compound  space group  system  functional  remark  formation enthalpy [eV]
cristobalite-type boron arsenate  -  neutral As vacancy, pure-element reservoirs, 30-atom supercell  MACE-MPA-0 (machine-learned potential)  -  8.6
ordered In0.5Al0.5Sb  P3m1, no. 156  neutral Al-on-In antisite defect, pure-element reservoirs, 36-atom supercell  r2SCAN  doubtful: it includes the strain energy of another functional's geometry  -0.1
ordered Ge0.5Si2Sn0.5C2  P3m1, no. 156  neutral C vacancy (site 3 of 4), pure-element reservoirs, 30-atom supercell  PET-OMat-S (machine-learned potential)  -  3.3
In3Al3As2Sb4  P3m1, no. 156  neutral As-on-Sb antisite defect (site 2 of 4), pure-element reservoirs, 48-atom supercell  PET-OMat-S+D3(BJ) (machine-learned potential)  -  -0.4